[RPBE on rescaled rev-vdW-DF2 geometries] subsurface interstitial N under the Ru(0001) surface, the most weakly bound atom of an adsorbed layer of 5.2 N atoms/nm² (3 per cell), with the others left on the surface, most stable site up to 2.15 Å deep (remark: the same calculation in rev-vdW-DF2 missed its lab check on pure metals): energy with respect to surface-adsorbed N = 1.90 eV